Computed values

compound	symmetry	method	formation enthalpy [eV atom⁻¹]
Ni3Zr4S8	#156	r2SCAN meta-GGA	-1.47
Li3La3Bi4	I-43d	r2SCAN meta-GGA	-0.88
LiNiH3	#221	r2SCAN meta-GGA	-0.29
Ti4CN2	#65	r2SCAN meta-GGA	-1.52
TlCuO	Pnma	r²SCANh	-0.56
LaFe3IrSb12	#148	r2SCAN meta-GGA	-0.24
TiTaRe2	#123	r2SCAN meta-GGA	-0.50
FeCo10B3	Fm-3m	r2SCAN meta-GGA	-0.08